Compound & Symmetry & Case & Functional & Result \\
\hline
In2IrLa & No. 63 & - & optB86b-vdW & density of states N(E) averaged over approximately EF ± 0.2 eV 0.638 states/eV per atom \\
B3 BeTe & - & (111)-plane biaxial strain: +1.6%, cell clamped out of plane & r2SCAN meta-GGA & directionally averaged hole effective mass (harmonic mean) 0.301 m_0; energy difference ΔE with respect to the unstrained lattice 5.337 meV/atom; average of the two in-plane principal stresses (tension taken as positive) 2.276 GPa \\
PtRhScLi & No. 216 & - & vdW-DF-C09 & density of states N(E) averaged over approximately EF ± 0.2 eV 0.315 states/eV per atom; avg. Fermi velocity vF 7.909 10⁵ m/s \\
Pd6SbTe2 & No. 107 & (001)-plane biaxial strain: +1% & r2SCAN+rVV10 & density of states N(E) averaged over approximately EF ± 0.2 eV 0.471 states/eV per atom; energy difference ΔE with respect to the unstrained lattice 0.655 meV/atom; average of the two in-plane principal stresses (tension taken as positive) 0.913 GPa \\
TaHfVS6 & No. 146 & - & rev-vdW-DF2 & density of states N(E) averaged over approximately EF ± 0.2 eV 0.506 states/eV per atom; spin polarisation in the vicinity of the Fermi level 65.73 %; maximum atom-resolved spin moment 1.430 Bohr magnetons \\
CrCa2O4 & No. 139 & collinear AFM, moments changing sign from one (001) plane to the next & DFT (PBEsol) & density of states N(E) averaged over approximately EF ± 0.4 eV 0.309 states/eV per atom; maximum atom-resolved spin moment 1.609 Bohr magnetons; E − E(FM start) -7.59 meV per Cr atom \\
2H-NbS2 & - & uniaxially strained by +1% along [11-20] & rMGGAC & density of states N(E) averaged over approximately EF ± 0.2 eV 0.904 states/eV per atom \\
MgB2Se4 & No. 87 & - & SevenNet-l3i5 (machine-learned potential) & formation energy per atom -0.34 eV atom⁻¹ \\